1. V in Im-3m, slip by 1/2[1-11] on (110), under 2% tensile biaxial strain in the plane: LDA on r2SCAN geometries (remark: not checked against measurements) unstable SFE with out-of-plane relaxation only 815 mJ/m²
2. LuIr₃B₂ (lutetium iridium boride) in P6/mmm, No. 191, no grain boundaries, completely diffuse surface scattering, orientation average: RPBE + a Boltzmann size-effect model (remark: not checked against measurements; its bulk resistivity comes from a calculation that missed its lab check; the phonons aren't converged; the lattice has imaginary phonons at 295 K in one or more functionals) electrical resistivity as a 5 nm thin film at 295 K 114 micro-ohm cm, electrical resistivity as a 10 nm thin film at 295 K 99.7 micro-ohm cm, electrical resistivity as a 20 nm thin film at 295 K 92.7 micro-ohm cm, electrical resistivity as a 50 nm thin film at 295 K 88.8 micro-ohm cm
3. gaseous SiH2(CF3), name: dihydrido(trifluoromethyl)silicon: binary-encounter-Bethe (BEB) theory on Hartree-Fock orbitals with an ωB97M-V threshold (remark: not checked against measurements) total electron-impact ionization cross section at 10 eV 0.0686 Å², total electron-impact ionization cross section at 12 eV 0.293 Å², total electron-impact ionization cross section at 15 eV 0.704 Å², total electron-impact ionization cross section at 20 eV 1.79 Å², total electron-impact ionization cross section at 30 eV 4.20 Å², total electron-impact ionization cross section at 50 eV 6.61 Å²
4. gaseous TaHCp2: ωB97M-V//ωB97X-D3(BJ) (remark: the singlet is spin-contaminated, so the true gap may be twice this; strong spin-orbit coupling is left out) spin-state splitting (singlet minus triplet) 24.5 kJ/mol
5. beta-Si₃N₄, vacancy–carbon defect pair (v_N–C_N), charge -1, spin 1/2, on the N site with 3 Si at a mean 1.73 Å and the N site with 3 Si at a mean 1.74 Å, about Cs symmetry, nucleus: Si with 3 N at 1.75 to 1.77 Å, with the most spin: PBEsol on HSE06 geometries net unpaired spin inside the atomic Voronoi polyhedron 0.388 electrons
6. ZrO2/SiO2 on Si(001), Zr atom (bonded to 6 O at 1.98 to 2.38 Å; 3.7 Å into the amorphous ZrO2 from the SiO2/ZrO2 interface nearest the channel's lower face) in a stack: PBEsol ΔSCF on HSE06 geometries (remark: atoms' shifts narrowly missed their lab check; one small model of the interface; a final state kept from drawing electrons into an empty level) Zr 3d CLS vs. mean BE inside a-ZrO₂ -0.21 eV, initial-state contribution to the Zr 3d core-level shift relative to the mean line inside the amorphous ZrO₂ -0.24 eV, final-state part of the Zr 3d CLS (vs. a-ZrO₂ interior mean) 0.03 eV
7. amorphous In-Ga-Zn oxide (In:Ga:Zn = 1:1:2), O atom (bonded to 1 In, 1 Ga and 1 Zn; 3.15 Å from the defect) at an O vacancy (charge +2; the missing O was bonded to 2 In and 2 Zn; nearest metals Zn at 1.7 Å, In at 2.6 Å, Ga at 3.0 Å, Zn at 3.1 Å and Zn at 3.2 Å): r²SCAN (remark: not checked against measurements; a learned potential made the glass; includes a lasting rearrangement of the glass; without the cell's charged background, about 0.2 eV higher per unit of positive charge; with the core hole its sign may differ) O 1s BE shift (initial state only) vs. mean O BE of the defect-free film 0.28 eV, O 1s BE shift (initial state only, same atom, defective minus pristine) 0.68 eV
8. amorphous SiO2 with 4.1 OH per nm², reaction O-H* + HfCpCl3 → O-Hf(C5H5)Cl2* + HCl (HfCpCl3 = trichloro(cyclopentadienyl)hafnium), 1.45 nm² cell, gas at 10 Pa: transition-state theory on rev-vdW-DF2//r2SCAN+rVV10 (remark: this method missed its lab check on sticking probabilities; a lower path may exist; one patch of a glass that a learned potential made; the slab has a lower form) log10(net TOF / s⁻¹) at 150 °C, without competing reactions 1.9, log10(net TOF / s⁻¹) at 250 °C, without competing reactions 1.0, log10(net TOF / s⁻¹) at 350 °C, without competing reactions 0.5, log10(net TOF / s⁻¹) at 450 °C, without competing reactions 0.1
9. Si(111), with one F on each top Si atom, band of the Si-F stretch of F bonded to Si (one mode per cell), 1.2 nm² cell: rev-vdW-DF2 (remark: an idealized termination) band position (harmonic approximation) 859 cm-1
10. t-phase ZrO₂ (P42/nmc) with 18.8% Sb (cation-site basis) and 4.69% compensating O vacancies (O-site basis), zero pressure, one Zr₂₆Sb₆O₆₁ SQS: HSE06 on r2SCAN+rVV10 geometries (remark: the same calculation in r2SCAN+rVV10 missed its lab check; the tetragonal cell is distorted, and is tetragonal only on average) total energy relative to the ferroelectric orthorhombic phase (Pca21) -26.3 meV per formula unit
11. wurtzite ZnO in P6₃mc, No. 186, zinc–nitrogen defect pair (Znᵢ–N_O), charge +2, spin 1/2, about C1 symmetry, nucleus: O with 4 Zn at 1.92 to 2.02 Å, 3.22 Å from the atom with the most spin: PBEsol on HSE06 geometries ¹⁷O Fermi contact term -2.10 MHz, A_dip(¹⁷O) (A∥ = A_iso + 2A_dip) -6.86 MHz, ¹⁷O quadrupolar coupling constant C_Q -0.93 MHz, net unpaired spin inside the atomic Voronoi polyhedron 0.041 electrons
12. H2O adsorbed on Rh(111) precovered with 7.9 O per nm², 1.01 nm² cell: rev-vdW-DF2 (remark: this method missed its lab check on clean surfaces; the layer rearranges into a higher form than its reference, and a lower one may exist; the search may have missed a lower arrangement of the layer) adsorption energy E_ads (negative = bound) -0.44 eV, adsorption energy relative to that on the clean surface (positive = destabilized) 0.06 eV